First-principles data

Cr11Se18 (space group P2/m) by r2SCAN => density 5.05 g/cm³, energy above competing phases 66 meV/atom, cohesive energy 3.62 eV/atom, states at Fermi level 0.23 per eV per atom
KTi6O4N4 (space group P21/m) by r2SCAN => density 4.26 g/cm³, cohesive energy 6.41 eV/atom, states at Fermi level 0.401 per eV per atom
monoclinic calcium tantalum nitride (Ca₂TaN₃) (space group C2/c) by r2SCAN => density 5.32 g/cm³, energy above competing phases 81 meV/atom, cohesive energy 5.81 eV/atom
tetragonal scandium bismuth oxide (Sc₂BiO) (space group P4/nmm) by r2SCAN => density 6.97 g/cm³, energy above competing phases 52 meV/atom, cohesive energy 5.30 eV/atom, states at Fermi level 0.46 per eV per atom
monoclinic KBa₄Sr₃Bi₃Te₃ (space group P2₁/m) by r2SCAN+rVV10 => density 5.22 g/cm³, energy above competing phases 81 meV/atom, cohesive energy 3.64 eV/atom
triclinic lithium zinc aluminum selenide (Li₁₆Zn₈Al₁₆Se₃₉) (space group P1) by r2SCAN+rVV10 => density 3.81 g/cm³, energy above competing phases 39 meV/atom, cohesive energy 3.71 eV/atom
triclinic ordered Ga₀.₅Al₀.₅Te (space group P1̄) by r2SCAN+rVV10 => density 4.71 g/cm³, energy above competing phases -5 meV/atom, cohesive energy 3.39 eV/atom
orthorhombic barium magnesium zinc telluride (BaMg₁₅Zn₁₆Te₃₂) (space group F222) by HSEsol => density 4.72 g/cm³
LiMgAlSi3As6 (space group Cc) by r2SCAN => density 3.68 g/cm³, cohesive energy 3.55 eV/atom
tetragonal gallium zirconium nitride (GaZr₄N₄) (space group P4mm) by r2SCAN => density 6.87 g/cm³, energy above competing phases 89 meV/atom, cohesive energy 6.62 eV/atom, states at Fermi level 0.30 per eV per atom
Ni13OsO14 (space group R-3) by r2SCAN+U => density 7.51 g/cm³, energy above competing phases 146 meV/atom
monoclinic cesium copper antimonide (Cs₃Cu₈Sb₄) (space group C2/m) by vdW-DF3-opt2 => density 5.87 g/cm³, energy above competing phases 80 meV/atom, states at Fermi level 0.32 per eV per atom
orthorhombic barium beryllium oxide (BaBeO₂) (space group Cmce) by r2SCAN => density 5.69 g/cm³, energy above competing phases -8 meV/atom, cohesive energy 5.80 eV/atom
BaLa2O4 (space group P3m1) by r2SCAN+rVV10 => density 6.46 g/cm³, energy above competing phases 37 meV/atom, cohesive energy 6.61 eV/atom
RhNbO4 (space group Pca21) by r2SCAN => density 6.50 g/cm³, energy above competing phases 26 meV/atom, cohesive energy 5.91 eV/atom
SrHf8C2N8 (space group P2/c) by r2SCAN => density 10.73 g/cm³, energy above competing phases 1 meV/atom, cohesive energy 7.35 eV/atom, states at Fermi level 0.09 per eV per atom
triclinic GdBiV₅O₁₄(PO₄) (space group P1) by r2SCAN => density 4.12 g/cm³, energy above competing phases 56 meV/atom, cohesive energy 5.75 eV/atom
triclinic strontium calcium lead sulfide (SrCa₂Pb₄S₇) (space group P1) by r2SCAN+rVV10 => density 5.67 g/cm³, energy above competing phases 16 meV/atom, cohesive energy 4.30 eV/atom
tetragonal LiCuP₂N₄ (space group I4̄) by r2SCAN => density 4.16 g/cm³, energy above competing phases 11 meV/atom, cohesive energy 4.54 eV/atom
orthorhombic sodium vanadium selenide (Na₃VSe₄) (space group Pnma) by r2SCAN+rVV10 => density 3.61 g/cm³, energy above competing phases 11 meV/atom, cohesive energy 3.46 eV/atom
monoclinic potassium scandium hafnium selenide (KSc₅Hf₂Se₁₂) (space group C2/m) by r2SCAN+rVV10 => density 4.86 g/cm³, energy above competing phases 5 meV/atom, cohesive energy 5.22 eV/atom
CsY21B28Cl14 (space group P-3) by r2SCAN+rVV10 => density 3.94 g/cm³, energy above competing phases 52 meV/atom, cohesive energy 5.71 eV/atom, states at Fermi level 0.33 per eV per atom
orthorhombic CaPbGeO₄ (space group Pnma) by PBEsol => density 5.76 g/cm³, energy above competing phases 14 meV/atom
orthorhombic Sr₂Si₅N₈ (space group Pmn2₁) by r2SCAN => density 3.91 g/cm³, energy above competing phases -48 meV/atom, cohesive energy 5.73 eV/atom